| formula | symmetry | system | method | remark | result | lab value |
|---|---|---|---|---|---|---|
| Ag₃TaS₃Te | R3m, no. 160 | - | HSE06 | - | theoretical band gap 2.60 eV | - |
| RuAuNi₄Si₆ | Pmm2, no. 25 | - | PBEsol | - | V/N 12.4 Å3/atom | - |
| ZrAu₂Al | P6₃/mmc, no. 194 | - | LAK | doubtful: it includes the strain energy of another functional's geometry | ΔHf -0.46 eV atom⁻¹ | - |
| B2 NiTi | Pm3̄m, no. 221 | - | LDA | - | ΔHf -0.38 eV atom⁻¹ | formation enthalpy -67 kJ/mol (B2) |
| SnC₂N₂Se₂ | P1̄, no. 2 | under an applied pressure of 3 GPa | vdW-DF | - | theoretical band gap 2.18 eV | - |
| C₇H₆N₄Se | P1̄, no. 2 | - | r2SCAN+D3(BJ) | doubtful | directional harmonic mean hole mass ⟨1/mh*⟩⁻¹ 2.195 m_0 | - |
| akermanite Ca₂MgSi₂O₇ | - | - | PBEsol | - | ΔHf -3.06 eV atom⁻¹ | formation enthalpy -3877.2 kJ/mol (akermanite, 298 K) |
| YSc2Pd3 | P4/mmm | - | LDA | - | D(E) averaged from about 0.2 eV below to about 0.2 eV above EF 0.693 states/eV per atom | - |
| ZrPdAuIn | F-43m | -1% biaxial strain in the (111) plane | HSE06 | - | D(E) averaged from about 0.2 eV below to about 0.2 eV above EF 0.315 states/eV per atom; Fermi velocity averaged over the Fermi surface 7.845 10⁵ m/s | - |
| SnGaF₅ | C2/c, no. 15 | - | PBEsol | - | ΔHf -2.46 eV atom⁻¹ | - |
| ZrHf₂SiC₄ | R3m, no. 160 | - | r2SCAN | - | density ρ 9.386 g cm⁻³; mean nearest-neighbor separation 2.243 Å; lattice parameter along the a axis 3.219 Å; unit-cell edge length c 31.01 Å; mean bond length between the Hf site and its 6 nearest neighbours 2.297 Å | - |
| W₃TaS₆Se₂ | P3m1, no. 156 | - | rVV10 | without LO-TO splitting | highest phonon wavenumber at q = 0 (without LO–TO splitting) 402 cm^-1 | - |